{"formula": "Ac₂Ca₃N₆Pu", "sg": "C2/m, No. 12", "xc": "r²SCAN", "hole eff. mass (3° from a) [m_0]": 2.2, "hole effective mass along b [m_0]": 6.2, "m_h at 3° to the (001) plane normal [m_0]": 14}
{"formula": "Rb2LiBaBr5", "sg": "Cmc21", "xc": "r2SCAN+rVV10", "c-axis hole mass m_h,c [m_0]": 8.8, "hole effective mass along [100] [m_0]": 8.9, "hole effective mass along b [m_0]": 16}
{"formula": "C₄H₈K₂N₄NiO₁₀", "sg": "P2₁/c, No. 14", "xc": "r2SCAN+U+rVV10", "hole eff. mass (6° from a) [m_0]": 4.9, "m_h at 6° to the (001) plane normal [m_0]": 7.5}
{"formula": "K5NbO4Cl2", "sg": "Amm2", "xc": "r²SCAN", "c-axis hole mass m_h,c [m_0]": 1.8, "hole effective mass along [100] [m_0]": 15}
{"formula": "C₂₆H₂₄N₂NiO₂S₄", "sg": "P-1, No. 2", "xc": "r2SCAN+rVV10", "hole eff. mass (2° from a) [m_0]": 2.9, "hole effective mass m_h* at 5° from [010] [m_0]": 8.5}
{"formula": "C₉H₁₂BrNO₃S", "sg": "P-1, No. 2", "xc": "r2SCAN+rVV10", "hole eff. mass (6° from a) [m_0]": 2.0, "hole mass 7° off the c-axis [m_0]": 11}
{"formula": "C13H7ClF3NO2S", "sg": "P-1", "xc": "r2SCAN+rVV10", "hole eff. mass (7° from a) [m_0]": 6.4, "hole effective mass m_h* at 12° from the b* axis [m_0]": 8.6}
{"formula": "Be₂Cs₃O₆Pa", "sg": "P-3m1, No. 164", "xc": "r²SCAN", "hole effective mass in the ab plane [m_0]": 2.6}
{"formula": "CaLaAgSe2S", "sg": "Cmcm", "xc": "r2SCAN+rVV10", "c-axis hole mass m_h,c [m_0]": 0.96, "hole effective mass along [100] [m_0]": 0.98, "hole effective mass along b [m_0]": 1.8}
{"formula": "KRbSe₄Te", "sg": "Cm, No. 8", "xc": "r2SCAN+rVV10", "hole effective mass along b [m_0]": 0.39, "m_h at 10° to the (001) plane normal [m_0]": 0.63, "hole eff. mass (10° from a) [m_0]": 1.5}
{"formula": "CsF₆HgIr", "sg": "P312, No. 149", "xc": "r²SCAN", "hole effective mass in the ab plane [m_0]": 36}
{"formula": "Li₂NpTe₄Y", "sg": "P2/m, No. 10", "xc": "r2SCAN+rVV10", "hole effective mass along b [m_0]": 0.22, "c-axis hole mass m_h,c [m_0]": 3.9}
{"formula": "RhSbAs", "sg": "P21/c", "xc": "r²SCAN", "hole mass 4° off the c-axis [m_0]": 0.26, "hole effective mass along b [m_0]": 0.38, "m_h at 4° to the (100) plane normal [m_0]": 1.1}
{"formula": "ordered YOI₀.₅Br₀.₅", "sg": "P4mm, No. 99", "xc": "r2SCAN+rVV10", "hole effective mass in the ab plane [m_0]": 0.52}
{"formula": "KNa2POS3", "sg": "Cm", "xc": "r²SCAN", "m_h at 5° to the (100) plane normal [m_0]": 0.81, "hole effective mass along b [m_0]": 1.4, "hole mass 5° off the c-axis [m_0]": 7.0}
{"formula": "BaCaHgP₂", "sg": "Cmc2₁, No. 36", "xc": "r2SCAN+rVV10", "hole effective mass along [100] [m_0]": 0.17, "hole effective mass along b [m_0]": 0.51, "c-axis hole mass m_h,c [m_0]": 1.0}